B2 CoAl [Pm-3m] by vdW-DF-cx → density of states within about 0.2 eV of the Fermi level 0.410 states/eV per atom
Mo (molybdenum) [Im-3m, No. 229], (110) slab, film 15.5 angstroms in thickness by r2SCAN+D3(BJ)-ATM → density of states within about 0.2 eV of the Fermi level 0.684 states/eV per atom
RhAl3 [P4/mmm], (110) surface, 10.1 Å film by DFT (LDA) → density of states within about 0.2 eV of the Fermi level 0.612 states/eV per atom
PtNiSi2(010) [Pmc21, No. 26], film 5.8 angstroms in thickness by DFT (PBEsol) → density of states within about 0.2 eV of the Fermi level 0.639 states/eV per atom
SrHfTe6 [Amm2, No. 38], 2D form, N = 2 layers by LDA+SOC → density of states within about 0.2 eV of the Fermi level 0.367 states/eV per atom
FeB-type HfSi [Pnma] by DFT (PBE) → density of states within about 0.2 eV of the Fermi level 0.232 states/eV per atom
NbNi3(100) [Pmmn, No. 59], film 4.2 angstroms in thickness by DFT (LDA) → density of states within about 0.2 eV of the Fermi level 0.927 states/eV per atom
TaWN2(11-20) [P3m1, No. 156], film 9.1 angstroms in thickness by DFT (r2SCAN) → density of states within about 0.2 eV of the Fermi level 0.393 states/eV per atom
GeNiSi [F-43m], (110) surface, 9.8 Å film by DFT (LDA) → density of states within about 0.2 eV of the Fermi level 0.339 states/eV per atom
Pt2Mo-type VNi2(010), film 5.3 angstroms in thickness by DFT (PBE) → density of states within about 0.2 eV of the Fermi level 1.466 states/eV per atom, spin polarisation near the Fermi level 20.20 %, largest spin moment on one atom 0.819 μB
HfZrS2Te2 [Pm, No. 6], 2D form, N = 2 layers by DFT (LDA) (remark: doubtful: the k-mesh, or the interpolation on it, may be too coarse) → density of states within about 0.2 eV of the Fermi level 0.211 states/eV per atom
GaTaTe4 [P2/m, No. 10], 2D form, N = 3 layers by DFT (r2SCAN) → density of states within about 0.2 eV of the Fermi level 0.392 states/eV per atom
TiVSi4(110) [F222, No. 22], film 4.1 angstroms in thickness by DFT (PBEsol) → density of states within about 0.2 eV of the Fermi level 0.681 states/eV per atom
HfZrSi2 [Pmc21, No. 26] by DFT (PBEsol) → density of states within about 0.2 eV of the Fermi level 0.252 states/eV per atom
VCrH(010) [Cm, No. 8], film 5.8 angstroms in thickness by DFT (PBE) (remark: doubtful) → density of states within about 0.2 eV of the Fermi level 0.643 states/eV per atom
PtNiGe(010) [Pmmn, No. 59], film 11.0 angstroms in thickness by DFT (PBE) → density of states within about 0.2 eV of the Fermi level 0.597 states/eV per atom
PtNi2 [P21/m] by DFT (PBE) → density of states within about 0.2 eV of the Fermi level 1.572 states/eV per atom, spin polarisation near the Fermi level -73.00 %, largest spin moment on one atom 0.803 μB
TiCrSb2, (10-10) surface slab, roughly 14 Å in thickness, outermost Sb sites occupied by As by DFT (LDA) → density of states within about 0.2 eV of the Fermi level 0.661 states/eV per atom, spin polarisation near the Fermi level 14.67 %, largest spin moment on one atom 2.678 μB
MoCo2B4 [Immm, No. 71] by DFT (LDA) → density of states within about 0.2 eV of the Fermi level 0.254 states/eV per atom
RuCoPtNi(110) [P4mm, No. 99], film 3.7 angstroms in thickness by DFT (r2SCAN) → density of states within about 0.2 eV of the Fermi level 1.238 states/eV per atom, spin polarisation near the Fermi level -13.31 %, largest spin moment on one atom 2.101 μB
TaReSi4(100) [C2/m, No. 12], film 15.8 angstroms in thickness by DFT (PBE) → density of states within about 0.2 eV of the Fermi level 0.365 states/eV per atom
TiNiAl4 [Amm2], (010) surface, 7.8 Å film by DFT (PBEsol) → density of states within about 0.2 eV of the Fermi level 0.600 states/eV per atom
WTiSi2(100) [Imm2, No. 44], film 4.6 angstroms in thickness by DFT (PBEsol) → density of states within about 0.2 eV of the Fermi level 0.653 states/eV per atom
CSi3(100) [Fmm2, No. 42], film 5.1 angstroms in thickness by DFT (PBE) → density of states within about 0.2 eV of the Fermi level 0.417 states/eV per atom
CuSnO2 [P4mm, No. 99] by DFT (PBEsol) → density of states within about 0.2 eV of the Fermi level 0.480 states/eV per atom, mean Fermi velocity 3.063 10⁵ m/s
B2 nickel monoaluminide(110) [Pm-3m, No. 221], film 8.2 angstroms in thickness by revPBE → density of states within about 0.2 eV of the Fermi level 0.506 states/eV per atom
CoNiSi2(010) [Pmc21, No. 26], film 11.5 angstroms in thickness by DFT (PBE) → density of states within about 0.2 eV of the Fermi level 0.494 states/eV per atom
VPtNi(001) [C2/c, No. 15], film 10.7 angstroms in thickness by AM05 → density of states within about 0.2 eV of the Fermi level 0.885 states/eV per atom
CoCu4(100) [C2/m, No. 12], film 7.3 angstroms in thickness by DFT (PBEsol) → density of states within about 0.2 eV of the Fermi level 0.868 states/eV per atom, spin polarisation near the Fermi level -56.21 %, largest spin moment on one atom 1.544 μB
dhcp palladium [P63/mmc, No. 194] by optB88-vdW → density of states within about 0.2 eV of the Fermi level 2.287 states/eV per atom, mean Fermi velocity 2.164 10⁵ m/s
CoCuAl2(010) [Pmc21, No. 26], film 15.3 angstroms in thickness by vdW-DF-C09 → density of states within about 0.2 eV of the Fermi level 0.495 states/eV per atom
Pb2CGe(10-10) [P63mc, No. 186], film 3.6 angstroms in thickness by DFT (PBE) → density of states within about 0.2 eV of the Fermi level 0.181 states/eV per atom